DFT results

Task: estimate the ωB97M-V/C-PCM//B3LYP-D4 result for oxidative attack of aqueous HO2⁻ on the Si–H bond of Si(OH)2F-H (microsolvated by 3 additional H2O, c(etchant) = 1 mol/L, oxidation in multiple steps) (remark: this method missed its lab check; probably too high, as this functional overestimates saddles with a long O-O bond).
Answer: relative Gibbs energy of TS2 at 25 °C (forming H–O, breaking Si–H and O–O, separated reactants = 0) 34.3 kJ mol⁻¹

Task: estimate the r2SCAN-D4/SMD//B3LYP-D4 result for the reaction SiH2(OH)-SiH2SiH3 + OH⁻ (Si-Si cleavage, aqueous, Si cluster model) (associative pathway, 3 additional explicit waters, etchant concentration 1 mol/L) (remark: this method missed its lab check; in ωB97M-V/SMD it lies below a neighboring minimum, so is no barrier from that side).
Answer: ΔG‡ of TS2 (Si–Si scission, 25 °C) measured from the separated reactants 16.7 kJ mol⁻¹

Task: estimate the LC-ωPBE-D3(BJ)/SMD//B3LYP-D4 result for Si-H cleavage by H2O(l) in SiH2F-H (associative mechanism, in pure water, 3 extra water molecules treated explicitly) (remark: this method missed its lab check; in ωB97M-V/SMD it lies below a neighboring minimum, so is no barrier from that side).
Answer: Gibbs free energy change from the isolated reactants to the second transition state (involving 2 H transfers) at 25 °C 54.7 kJ mol⁻¹

Task: estimate the r2SCAN-D4/SMD//B3LYP-D4 result for the aqueous cleavage of the Si-N bond of Si(NH2)3-NHSiH3 (a cluster model of silicon nitride) by NH3 (3 further explicit waters, etchant at 1 mol/L, associative path) (remark: this method missed its lab check; in ωB97M-V/SMD it lies below a neighboring minimum, so is no barrier from that side).
Answer: G_rel of the 2nd TS (H transfer, 25 °C, reference: reactants at infinite separation) 79.3 kJ mol⁻¹

Task: estimate the ωB97M-V/C-PCM//B3LYP-D4 result for the reaction of HF with Si(NH2)3–NHSi(CH3)3 (model compound for SiCN) that cleaves the Si–N linkage in aqueous solution (associative pathway, 3 additional explicit waters, etchant concentration 1 mol/L) (remark: this method missed its lab check; in ωB97M-V/SMD it lies below a neighboring minimum, so is no barrier from that side).
Answer: G_rel of the 2nd TS (H transfer, 25 °C, reference: reactants at infinite separation) 5.3 kJ mol⁻¹

Task: estimate the PBE0-D3(BJ)/SMD//B3LYP-D4 result for the aqueous-phase reaction of HF2⁻ with the hydrogen-terminated Si10 cage that cleaves the SiF2-Si bond at an edge site representing the (100) surface (associative pathway, 3 additional explicit waters, etchant concentration 1 mol/L) (remark: this method missed its lab check; no saddle was found, so a constrained structure stands in for it).
Answer: ΔG‡ of TS2 (Si–Si scission, 25 °C) measured from the separated reactants 53.2 kJ mol⁻¹

Task: estimate the LC-ωPBE-D3(BJ)/SMD//B3LYP-D4 result for the aqueous cleavage of the Si-N bond of Si(NH2)3-NH2 (a cluster model of silicon nitride) by HO2⁻ (keeping its O-O bond) (associative pathway, 3 additional explicit waters, etchant concentration 1 mol/L) (remark: this method missed its lab check; in ωB97M-V/SMD it lies below a neighboring minimum, so is no barrier from that side).
Answer: G_rel of the 2nd TS (H transfer, 25 °C, reference: reactants at infinite separation) 31.8 kJ mol⁻¹

Task: estimate the LC-ωPBE-D3(BJ)/SMD//B3LYP-D4 result for aqueous Si–N bond cleavage in Si(OH)3-NHSiH3 (Si3N4 cluster model) by H2O with the assistance of HF (associative pathway, 3 additional explicit waters, etchant concentration 1 mol/L) (remark: this method missed its lab check; in ωB97M-V/SMD it lies below a neighboring minimum, so is no barrier from that side).
Answer: free-energy change from the separated reactants to the second transition state (Si–N bond scission accompanied by hydrogen transfer) at 25 °C 36.3 kJ mol⁻¹

Task: estimate the r2SCAN-D4/SMD//B3LYP-D4 result for aqueous Si–N bond cleavage in Si(NHSiH3)(OH)2-NHSiH3 (Si3N4 cluster model) by H2O with the assistance of H3PO4 (associative pathway, 3 additional explicit waters, etchant concentration 1 mol/L) (remark: this method missed its lab check; in ωB97M-V/SMD it lies below a neighboring minimum, so is no barrier from that side).
Answer: G_rel of the 2nd TS (H transfer, 25 °C, reference: reactants at infinite separation) 17.8 kJ mol⁻¹

Q: What does ωB97M-V/SMD//B3LYP-D4 give for acid hydrolysis of the In–Sb bond in the InSb cluster model InCl2(H2O)-SbH2 by aqueous H3O⁺ (1 M etchant, +3 explicit H2O, hydrolytic cleavage) (remark: this method missed its lab check; no saddle was found, so a constrained structure stands in for it; includes the metal's uptake of water; the metal may hold too few waters)?
A: The Gibbs free energy of TS2 (In–Sb bond cleavage) relative to the separated reactants at 25 °C is 54.1 kJ mol⁻¹.

Task: estimate the ωB97M-V/SMD//B3LYP-D4 result for the aqueous oxidation of the Si-H bond of Si(OSiH3)3-H (a cluster model of silicon's native oxide) by H2O2 with F⁻ (3 more explicit waters, c(etchant) = 1 mol/L, etchant preassembled, oxidation in multiple steps) (remark: this method missed its lab check; probably too high, as this functional overestimates saddles with a long O-O bond).
Answer: Gibbs energy of the second transition state relative to the separated reactants (H-O forms, Si-H breaks, O-O breaks and 2 H transfers, 25 °C) 114.0 kJ/mol

Task: estimate the DLPNO-CCSD(T)/CBS//B3LYP-D4 plus ωB97M-V/SMD solvation result for Si–C bond hydrolysis of the low-k SiCOH model cluster Si(CH3)2(OH)-CH3 in liquid water (3 further explicit waters, in pure water, dissociative path) (remark: this method missed its lab check; no saddle was found, so a constrained structure stands in for it).
Answer: Gibbs free energy of TS2 (Si–O bond formation and 3 H transfers) relative to the separated reactants at 25 °C 119.9 kJ mol⁻¹

Task: estimate the ωB97M-V/C-PCM//B3LYP-D4 result for the aqueous cleavage of the Ge-O bond of Ge(GeH3)3-OGeH3 (a cluster model of germanium's native oxide) by OH⁻ (associative pathway, 3 additional explicit waters, etchant concentration 1 mol/L) (remark: this method missed its lab check; no saddle was found, so a constrained structure stands in for it).
Answer: Gibbs free energy of TS2 (Ge–O bond cleavage) relative to the separated reactants at 25 °C 42.2 kJ mol⁻¹

Q: What does PBE0-D3(BJ)/SMD//B3LYP-D4 give for the aqueous cleavage of the Ga-As bond of Ga(OH)2(H2O)-AsH2 (a cluster model of GaAs) by acid hydrolysis with H3O⁺ (6 further explicit waters, etchant at 1 mol/L, hydrolysis) (remark: this method missed its lab check; in ωB97M-V/SMD it lies below a neighboring minimum, so is no barrier from that side; includes the metal's uptake of water; the metal may hold too few waters)?
A: The Gibbs free energy of TS2 (Ga–As bond cleavage) relative to the separated reactants at 25 °C is 0.9 kJ mol⁻¹.

Q: What does LC-ωPBE-D3(BJ)/SMD//B3LYP-D4 give for Si–N bond cleavage by aqueous OH⁻ in the silicon nitride cluster model Si(NH2)2F-NHSiH3 (1 further explicit water, etchant at 1 mol/L, associative path) (remark: this method missed its lab check; in ωB97M-V/SMD it lies below a neighboring minimum, so is no barrier from that side; with so few waters the separated reactants lie too high, so the etchant seems too reactive)?
A: The G_rel of the 2nd TS (H transfer, 25 °C, reference: reactants at infinite separation) is 17.0 kJ mol⁻¹ and the ΔG(isolated reactants → TS3) at 25 °C with Si-N bond breaking and H transfer in TS3 is 20.2 kJ mol⁻¹.

Q: What does LC-ωPBE-D3(BJ)/SMD//B3LYP-D4 give for aqueous Si–N bond cleavage in Si(OH)3-NHSiH3 (Si3N4 cluster model) by H2O with the assistance of NH3 (associative pathway, 3 additional explicit waters, etchant concentration 1 mol/L) (remark: this method missed its lab check; in ωB97M-V/SMD it lies below a neighboring minimum, so is no barrier from that side)?
A: The G_rel of the 2nd TS (H transfer, 25 °C, reference: reactants at infinite separation) is 50.7 kJ mol⁻¹ and the Gibbs free energy of the fourth transition state (Si-N bond cleavage) relative to the separated reactants at 25 °C is 33.8 kJ mol⁻¹.

Q: What does ωB97M-V/C-PCM//B3LYP-D4 give for HF2⁻-mediated Si–Sn bond scission in the SiGeSn model cluster SiH3-SnH3 in water (associative pathway, 3 additional explicit waters, etchant concentration 1 mol/L) (remark: this method missed its lab check; no saddle was found, so a constrained structure stands in for it)?
A: The Gibbs free energy of TS2 (Si–Sn bond cleavage) relative to the separated reactants at 25 °C is 42.1 kJ mol⁻¹.

Q: What does ωB97M-V/C-PCM//B3LYP-D4 give for the aqueous cleavage of the Si-O bond of SiF2-O in the ring SiF2O(SiH2O)2 (a cluster model of strained SiO2) by water (helped by H3PO4) (associative pathway, 3 additional explicit waters, etchant concentration 1 mol/L) (remark: this method missed its lab check; in ωB97M-V/SMD it lies below a neighboring minimum, so is no barrier from that side)?
A: The G_rel of the 2nd TS (H transfer, 25 °C, reference: reactants at infinite separation) is 34.4 kJ mol⁻¹ and the ΔG(isolated reactants → TS3) at 25 °C with Si-O bond breaking and H transfer in TS3 is 35.9 kJ mol⁻¹.

Q: What does ωB97M-V/SMD//B3LYP-D4 give for the aqueous cleavage of the Si-N bond of Si(OH)3-NH2 (a cluster model of silicon nitride) by water (helped by ethylenediamine) (3 further explicit waters, etchant at 1 mol/L, associative path) (remark: this method missed its lab check; in ωB97M-V/SMD it lies below a neighboring minimum, so is no barrier from that side)?
A: The G_rel of the 2nd TS (H transfer, 25 °C, reference: reactants at infinite separation) is 1.1 kJ mol⁻¹.

Task: estimate the PBE0-D3(BJ)/SMD//B3LYP-D4 result for the aqueous cleavage of the Si-O bond of Si(CH3)(OH)2-OSiH3 (a cluster model of a low-k organosilicate) by HF with acetic acid (microsolvated by 3 additional H2O, c(preassociated etchant) = 1 mol/L, associative path) (remark: this method missed its lab check; in ωB97M-V/SMD it lies below a neighboring minimum, so is no barrier from that side).
Answer: G_rel of the 2nd TS (H transfer, 25 °C, reference: reactants at infinite separation) 48.4 kJ mol⁻¹

Q: What does LC-ωPBE-D3(BJ)/SMD//B3LYP-D4 give for the aqueous cleavage of the Si-C bond of Si(CH2SiH3)2(OH)-CH2SiH3 (a cluster model of SiC or SiCO) by acid hydrolysis with H3O⁺ (3 further explicit waters, etchant at 1 mol/L, dissociative path) (remark: this method missed its lab check; in ωB97M-V/SMD it lies below a neighboring minimum, so is no barrier from that side; probably too high, as the hydronium must stay beside the bond)?
A: The Gibbs free energy change ΔG on going from the separated reactants to the second TS (Si–C scission and hydrogen transfer) at 25 °C is 139.6 kJ mol⁻¹ and the G(TS3, H transfer) − G(isolated reactants) at 25 °C is 123.9 kJ mol⁻¹.

Q: What does LC-ωPBE-D3(BJ)/SMD//B3LYP-D4 give for Si-O bond breaking by H2O in the water-solvated Si(OSiH3)2(OCH3)-OSiH3 cluster model of SiO2 (associative mechanism, in pure water, 3 extra water molecules treated explicitly) (remark: this method missed its lab check; in ωB97M-V/SMD it lies below a neighboring minimum, so is no barrier from that side)?
A: The G_rel of the 2nd TS (H transfer, 25 °C, reference: reactants at infinite separation) is 80.0 kJ mol⁻¹, the G(TS3, H transfer) − G(isolated reactants) at 25 °C is 77.1 kJ mol⁻¹ and the Gibbs free energy of the fourth transition state (Si-O bond cleavage) relative to the separated reactants at 25 °C is 76.1 kJ mol⁻¹.

Task: estimate the LC-ωPBE-D3(BJ)/SMD//B3LYP-D4 result for the aqueous cleavage of the In-O bond of InF2(H2O)-OIn(OH)2(H2O) (a cluster model of In2O3) by HF with H3O⁺ (3 further explicit waters, etchant at 1 mol/L, its parts already together, a path on which the metal first binds the new group) (remark: this method missed its lab check; in ωB97M-V/SMD it lies below a neighboring minimum, so is no barrier from that side; includes the metal's uptake of water; the metal may hold too few waters; forms with a further bridge, which can be much lower, were left out).
Answer: Gibbs free energy of TS2 (In–O bond cleavage) relative to the separated reactants at 25 °C -88.3 kJ mol⁻¹

Task: estimate the ωB97M-V/SMD//B3LYP-D4 result for the aqueous cleavage of the Si-N bond of Si(NH2)F2-NHSiH3 (a cluster model of silicon nitride) by acid hydrolysis with H3O⁺ (3 further explicit waters, etchant at 1 mol/L, associative path) (remark: this method missed its lab check; in ωB97M-V/SMD it lies below a neighboring minimum, so is no barrier from that side).
Answer: G_rel of the 2nd TS (H transfer, 25 °C, reference: reactants at infinite separation) -10.5 kJ mol⁻¹